Simulation summary

Formula; Symmetry; Theory; Result
Au1 Mo1 Ta2; Fm-3m, #225; BEEF-vdW; "N(E) within ~0.2 eV of EF 0.750 states/eV per atom; average vF 3.905 10⁵ m/s"
Cd4SnTe5; R-3m; SOGGA; N(E) within ~0.2 eV of EF 0.220 states/eV per atom
Hf1 Pd2 Si4 V1; P4/mmm, #123; GGA-PBEsol; N(E) within ~0.2 eV of EF 0.539 states/eV per atom
Au1 Hf1 Zn4; P6/mmm, #191; HSE; N(E) within ~0.2 eV of EF 0.297 states/eV per atom